Computed values

When a Ga atom (bonded to 4 O at 1.89 to 2.01 Å and 1 F at 1.95 Å; bonded to the added F; 1.1 Å into the amorphous In3GaZn2O8 from the interface) at an O vacancy with added 2 F (charge 0; 0.7 Å into the amorphous In3GaZn2O8 from the interface) in a stack of amorphous Al2O3 on amorphous In3GaZn2O8 is calculated with PBEsol ΔSCF on HSE06 geometries (remark: atoms' shifts narrowly missed their lab check; one small model of the interface), the gallium 2p binding energy minus its average over the interior of the amorphous In3GaZn2O8 lacking the defect is 0.63 eV, the Ga 2p core-level shift in the initial-state approximation, relative to the average for atoms inside the amorphous In3GaZn2O8 in the absence of the defect is 0.47 eV and the final-state contribution to the Ga 2p core-level shift relative to the mean line inside defect-free amorphous In3GaZn2O8 is 0.16 eV.
When a Ga atom (bonded to 3 N at 1.87 Å; 2.4 Å from the defect's centre; 4.3 Å into the Al0.25Ga0.75N from the interface at the Ga face (0001) of GaN) at an N vacancy (charge +3; 3.5 Å into the Al0.25Ga0.75N from the interface at the Ga face (0001) of GaN) in a stack of coherently strained Al0.25Ga0.75N on GaN(0001) is calculated with HSE06 ΔSCF (remark: atoms' shifts narrowly missed their lab check; one small model of the interface; the alloy is an ordered stand-in; includes this model's interface dipole), the ΔBE(Ga 2p) vs. the interior average of defect-free GaN is 2.03 eV.
We ran LAK ΔSCF on r²SCAN geometries on a Ga atom (neighbours O at 1.81, 1.89 and 1.92 Å; H at 1.54 Å; nearest metal Ga at 2.93 Å; 1.54 Å from the defect) at an O vacancy with two H 3.5 and 4.1 Å away (charge 0; as two H on metals; the missing O was bonded to 1 In and 2 Ga; the metals nearest to the vacant site are Ga at 2.0 Å, In at 2.0 Å, Ga at 2.3 Å, In at 3.0 Å and In at 3.5 Å) in amorphous oxide of In and Ga in the atomic ratio 1:2 (remark: not checked against measurements; a learned potential made the glass) and found that its gallium 2p core-level binding energy minus its mean value in the film without defects is -0.19 eV.
When a Ga atom (neighbours O at 1.83, 1.88 and 1.90 Å; H at 1.56 Å; nearest metal Zn at 3.03 Å; 1.56 Å from the defect) at interstitial H (charge -1; as H on metal; nearest metals Ga at 1.6 Å, Zn at 2.1 Å, Ga at 2.9 Å, Zn at 3.0 Å and Zn at 3.3 Å) in amorphous oxide of Ga and Zn in the atomic ratio 1:1 is calculated with r²SCAN ΔSCF (remark: not checked against measurements; a learned potential made the glass; usually not the lowest form at this charge; without the cell's charged background, about 0.2 eV higher per unit of positive charge), the gallium 2p core-level binding energy minus its mean value in the film without defects is -0.30 eV.
When a Ga atom (neighbours O at 1.82, 1.86, 1.88 and 1.97 Å; nearest metal Ga at 2.75 Å; 2.55 Å from the defect) at an O vacancy (charge +2; the missing O was bonded to 1 In and 2 Ga; nearest metals Ga at 2.4 Å, Ga at 2.6 Å, In at 2.6 Å, In at 3.0 Å and Ga at 3.1 Å) in amorphous oxide of In and Ga in the atomic ratio 1:5 is calculated with r²SCAN ΔSCF (remark: not checked against measurements; a learned potential made the glass; includes a lasting rearrangement of the glass; without the cell's charged background, about 0.2 eV higher per unit of positive charge), the gallium 2p core-level binding energy minus its mean value in the film without defects is 0.60 eV.
When the F_N-S_N associate in GaN (charge +1, atom: Ga with 2 N at 1.96 Å, 1 S at 2.38 Å, 1 F at 2.41 Å and 1 Ga at 2.49 Å, 2.4 Å from the defect) is calculated with r²SCAN ΔSCF (remark: such values missed their lab check, which had only other elements), the Ga 2p XPS chemical shift relative to the defect-free host is 0.17 eV, the initial-state component of the gallium 2p XPS chemical shift, referenced to the defect-free host is 0.56 eV and the ΔE_B(Ga 2p) due to final-state effects (vs. the pristine host) is -0.39 eV.
We ran HSE06 ΔSCF on a Ga atom (bonded to 6 O at 1.88 to 2.11 Å; bonded to the added O; 5.4 Å into the amorphous InGaZnO4 from the interface) at interstitial O (charge -2; 6.4 Å into the amorphous InGaZnO4 from the interface) in a stack of amorphous Al2O3 on amorphous InGaZnO4 (remark: atoms' shifts narrowly missed their lab check; one small model of the interface; includes a wider rearrangement of the stack) and found that its gallium 2p binding energy minus its average over the interior of the amorphous InGaZnO4 lacking the defect is -0.90 eV.
We ran HSE06 ΔSCF on a Ga atom (bonded to 3 N at 1.86 to 1.91 Å; 1.3 Å from the defect's centre; 1.0 Å into the GaN from the interface at the Ga face (0001) of GaN) at a Ga dangling bond (backed by three N) with added Cl (charge +2; 0.1 Å into the amorphous SiO2 from the interface at the Ga face (0001) of GaN) in a stack of SiO2/GaN structure with polar interfaces (remark: atoms' shifts narrowly missed their lab check; one small model of the interface; the passivant doesn't stay bonded at the defect; the defect has rebonded away from its first site) and found that its Ga 2p core-level shift (CLS) referenced to the same atom in the defect-free cell is 2.40 eV.
When a Ga atom (with a share of the trapped electrons; neighbours O at 1.85, 1.89 and 2.00 Å; nearest metal Ga at 2.56 Å; 1.57 Å from the defect) at an O vacancy (charge 0; the missing O was bonded to 1 In, 2 Ga and 1 Zn; nearest metals Ga at 1.6 Å, Ga at 1.6 Å, In at 2.2 Å, Zn at 2.4 Å and In at 3.7 Å) in amorphous InGaZnO_x (In/Ga/Zn molar ratio 2/1/1) is calculated with r²SCAN ΔSCF (remark: not checked against measurements; a learned potential made the glass), the gallium 2p core-level binding energy minus its mean value in the film without defects is 0.03 eV.
We ran LAK ΔSCF on r²SCAN geometries on a Ga atom (neighbours O at 1.78, 1.83, 1.84 and 1.93 Å; nearest metal In at 3.02 Å) in amorphous In-Ga oxide (In:Ga = 3:1) (defect-free, quenched sample 6) (remark: not checked against measurements; a learned potential made the glass) and found that its gallium 2p core-level binding energy minus its mean value in the film without defects is -0.01 eV.
We ran PBEsol ΔSCF on HSE06 geometries on a Ga atom (bonded to 5 O at 1.86 to 2.04 Å; 2.8 Å from the defect's centre; 1.0 Å into the amorphous InGa3Zn2O8 from the interface) at interstitial O (charge 0; 0.9 Å into the amorphous InGa3Zn2O8 from the interface) in a stack of Al2O3 on InGa3Zn2O8 (both amorphous) (remark: atoms' shifts narrowly missed their lab check; one small model of the interface) and found that its gallium 2p binding energy minus its average over the interior of the amorphous InGa3Zn2O8 lacking the defect is 0.31 eV, its Ga 2p core-level shift in the initial-state approximation, relative to the average for atoms inside the amorphous InGa3Zn2O8 in the absence of the defect is 0.21 eV and its final-state contribution to the Ga 2p core-level shift relative to the mean line inside defect-free amorphous InGa3Zn2O8 is 0.10 eV.
We ran r²SCAN ΔSCF on a Ga atom (with a share of the trapped electrons; neighbours O at 1.89, 2.02, 2.10 and 2.10 Å; nearest metal Ga at 2.54 Å; 1.51 Å from the defect) at an O vacancy holding one H (charge -1; as H on metal; the missing O was bonded to 3 Ga; nearest metals Ga at 1.4 Å, Ga at 1.5 Å, Ga at 2.6 Å, Ga at 2.8 Å and Ga at 3.4 Å) in Ga2O3 (amorphous) (remark: not checked against measurements; a learned potential made the glass; the structure isn't a minimum in HSE06; metals trap two of the electrons; without the cell's charged background, about 0.2 eV higher per unit of positive charge) and found that its gallium 2p core-level binding energy minus its mean value in the film without defects is -0.49 eV.
We ran PBEsol ΔSCF on HSE06 geometries on a Ga atom (bonded to 4 N at 1.91 to 2.05 Å; 3.2 Å from the defect's centre; 4.3 Å into the GaN from the interface at the N face (000-1) of GaN) at a Ga vacancy (charge +3; 4.2 Å into the GaN from the interface at the N face (000-1) of GaN) in a stack of Al2O3 on (0001) GaN (remark: atoms' shifts narrowly missed their lab check; one small model of the interface; the glass has partly ordered; atoms move off their sites; not converged with the cell's size) and found that its Ga 2p core-level shift (CLS) referenced to the same atom in the defect-free cell is 0.77 eV and its initial-state part of the defect-induced Ga 2p BE shift (same atom, with vs. without the defect) is 0.85 eV.
We ran LAK ΔSCF on r²SCAN geometries on a Ga atom (neighbours O at 1.81, 1.83 and 1.91 Å; H at 1.52 Å; nearest metal In at 3.01 Å; 1.52 Å from the defect) at an O vacancy with one H 3.5 Å away (charge -1; as H on metal; the missing O was bonded to 1 In, 1 Ga and 1 Zn; the metals nearest to the vacant site are Zn at 1.7 Å, In at 1.9 Å, In at 2.4 Å, Zn at 3.3 Å and In at 3.4 Å) in amorphous InGaZnO_x (In/Ga/Zn molar ratio 2/1/2) (remark: not checked against measurements; a learned potential made the glass; it may ionize in a larger cell; metals trap two of the electrons, and in HSE06 such forms are almost never as stable as charge +1; without the cell's charged background, about 0.2 eV higher per unit of positive charge) and found that its gallium 2p core-level binding energy minus its mean value in the film without defects is 0.09 eV.
When a Ga atom (neighbours O at 1.80, 1.84, 1.88 and 1.90 Å; nearest metal Ga at 2.87 Å; 1.88 Å from the defect) at an O vacancy (charge +2; the missing O was bonded to 2 Ga and 1 Zn; nearest metals Ga at 1.9 Å, Zn at 2.1 Å, Ga at 2.6 Å, Ga at 3.4 Å and Ga at 3.4 Å) in amorphous InGaZnO_x (In/Ga/Zn molar ratio 1/4/1) is calculated with r²SCAN ΔSCF (remark: not checked against measurements; a learned potential made the glass; includes a lasting rearrangement of the glass; without the cell's charged background, about 0.2 eV higher per unit of positive charge), the gallium 2p core-level binding energy minus its mean value in the film without defects is 0.36 eV.
When a Ga atom (with a share of the trapped electrons; neighbours O at 1.83, 1.94 and 1.98 Å; nearest metal In at 2.72 Å; 3.02 Å from the defect) at an O vacancy (charge 0; the missing O was bonded to 2 In, 1 Ga and 1 Zn; nearest metals In at 2.3 Å, In at 2.4 Å, Zn at 2.5 Å, Ga at 3.0 Å and Zn at 3.2 Å) in amorphous InGaZnO_x (In/Ga/Zn molar ratio 2/1/3) is calculated with HSE06 ΔSCF on r²SCAN geometries (remark: not checked against measurements; a learned potential made the glass), the gallium 2p core-level binding energy minus its mean value in the film without defects is -0.41 eV.
When a Ga atom (with a share of the trapped electrons; neighbours O at 1.88, 1.92, 1.93 and 2.19 Å; nearest metal In at 2.85 Å; 1.76 Å from the defect) at an O vacancy holding one H (charge -1; as H on metal; the missing O was bonded to 1 In, 1 Ga and 1 Zn; nearest metals In at 1.7 Å, Ga at 1.8 Å, Ga at 2.7 Å, Ga at 3.1 Å and In at 3.7 Å) in amorphous InGaZnO_x (In/Ga/Zn molar ratio 3/2/1) is calculated with HSE06 ΔSCF on r²SCAN geometries (remark: not checked against measurements; a learned potential made the glass; metals trap two of the electrons, and in HSE06 such forms are almost never as stable as charge +1; includes a lasting rearrangement of the glass; without the cell's charged background, about 0.2 eV higher per unit of positive charge), the gallium 2p core-level binding energy minus its mean value in the film without defects is -0.51 eV.
When a Ga atom (neighbours O at 1.87, 1.90, 1.92 and 2.01 Å; H at 1.78 Å; nearest metal Ga at 3.13 Å; 1.78 Å from the defect) at an O vacancy with one H 4.2 Å away (charge -1; as H on metal; the missing O was bonded to 1 In and 2 Ga; the metals nearest to the vacant site are Zn at 1.7 Å, In at 1.8 Å, In at 2.3 Å, In at 2.4 Å and Ga at 3.5 Å) in amorphous InGaZnO_x (In/Ga/Zn molar ratio 4/1/1) is calculated with LAK ΔSCF on r²SCAN geometries (remark: not checked against measurements; a learned potential made the glass; metals trap two of the electrons, and in HSE06 such forms are almost never as stable as charge +1; without the cell's charged background, about 0.2 eV higher per unit of positive charge), the gallium 2p core-level binding energy minus its mean value in the film without defects is -0.12 eV.
When a Ga atom (with a share of the trapped electrons; neighbours O at 1.88, 1.91, 1.95 and 2.11 Å; nearest metal Ga at 2.49 Å; 2.09 Å from the defect) at an O vacancy holding one H (charge -1; as H on metal; the missing O was bonded to 2 In and 2 Ga; nearest metals In at 1.9 Å, Ga at 2.1 Å, In at 2.2 Å, Ga at 2.3 Å and Ga at 3.4 Å) in amorphous oxide of In and Ga in the atomic ratio 2:1 is calculated with LAK ΔSCF on r²SCAN geometries (remark: not checked against measurements; a learned potential made the glass; it may ionize in a larger cell; metals trap two of the electrons, and in HSE06 such forms are almost never as stable as charge +1; includes a lasting rearrangement of the glass; without the cell's charged background, about 0.2 eV higher per unit of positive charge), the gallium 2p core-level binding energy minus its mean value in the film without defects is -0.59 eV.
When a Ga atom (with a share of the trapped electrons; neighbours O at 1.86, 1.92 and 1.96 Å; nearest metal Ga at 2.48 Å; 1.73 Å from the defect) at an O vacancy (charge 0; the missing O was bonded to 3 Ga; nearest metals Ga at 1.4 Å, Ga at 1.7 Å, Ga at 2.4 Å, Zn at 3.4 Å and Zn at 3.7 Å) in amorphous oxide of Ga and Zn in the atomic ratio 1:2 is calculated with LAK ΔSCF on r²SCAN geometries (remark: not checked against measurements; a learned potential made the glass; includes a lasting rearrangement of the glass), the gallium 2p core-level binding energy minus its mean value in the film without defects is -0.08 eV.
We ran LAK ΔSCF on r²SCAN geometries on the nearest metal to an H on metal at an O vacancy holding two H (charge +2) in amorphous InGaZnO_x (In/Ga/Zn molar ratio 2/3/1) (remark: not checked against measurements; a learned potential made the glass; without the cell's charged background, about 0.2 eV higher per unit of positive charge; some sites include a lasting rearrangement of the glass) and found that its Ga 2p XPS binding-energy shift from the element's average in the defect-free film (mean over 8 Ga-occupied sites) is 0.19 eV, its lowest Ga 2p binding energy shift among 8 Ga sites with respect to the Ga average in the defect-free film is -0.18 eV and its highest Ga 2p core-level shift among 8 Ga sites, relative to the mean Ga 2p binding energy of the defect-free film is 0.53 eV.
When a Ga atom (neighbours O at 1.85, 1.93, 2.02 and 2.14 Å; H at 1.60 Å; nearest metal Zn at 2.77 Å; 1.6 Å from the defect) at an O vacancy with one H 3.7 Å away (charge -1; as H on metal; the missing O was bonded to 1 Ga and 3 Zn; the metals nearest to the vacant site are Ga at 1.3 Å, Ga at 1.7 Å, Zn at 2.3 Å, Zn at 3.3 Å and Zn at 3.4 Å) in amorphous InGaZnO_x (In/Ga/Zn molar ratio 1/3/6) is calculated with r²SCAN ΔSCF (remark: not checked against measurements; a learned potential made the glass; metals trap two of the electrons, and in HSE06 such forms are almost never as stable as charge +1; without the cell's charged background, about 0.2 eV higher per unit of positive charge), the gallium 2p core-level binding energy minus its mean value in the film without defects is 0.09 eV.
We ran LAK ΔSCF on r²SCAN geometries on a Ga atom (neighbours O at 1.79, 1.84, 1.84 and 1.89 Å; nearest metal Ga at 2.83 Å) in amorphous oxide of Ga and Zn in the atomic ratio 5:1 (undefected host, quenched structure no. 8) (remark: not checked against measurements; a learned potential made the glass) and found that its gallium 2p core-level binding energy minus its mean value in the film without defects is -0.37 eV.
When a Ga atom (neighbours O at 1.79, 1.87, 1.87 and 1.94 Å; nearest metal Ga at 3.05 Å) in amorphous InGaZnO_x (In/Ga/Zn molar ratio 5/1/3) (undefected host, quenched structure no. 5) is calculated with LAK ΔSCF on r²SCAN geometries (remark: not checked against measurements; a learned potential made the glass), the gallium 2p core-level binding energy minus its mean value in the film without defects is 0.14 eV.